{"formula": "SnGe2Se3", "sg": "I4/mmm", "xc": "DFT-LDA", "formation energy [eV atom⁻¹]": -0.25}
{"formula": "NbTaS2Se2", "sg": "P3m1", "case": "+3% biaxial strain in the (0001) plane", "xc": "LDA (VWN)", "density of states within about 0.2 eV of the Fermi energy [states/eV per atom]": 0.872}
{"formula": "Ti2SO", "sg": "Imm2", "xc": "GGA-PBEsol", "computed E_gap [eV]": 0.00}
{"formula": "CsMgF3", "sg": "Pm-3m", "xc": "GGA-PBEsol", "polycrystalline Poisson's ratio ν (Hill average)": 0.257, "speed of sound (longitudinal, polycrystalline) [km/s]": 5.111, "speed of sound (shear waves, polycrystal) [km/s]": 2.922, "Debye temperature from elastic constants [K]": 395.3}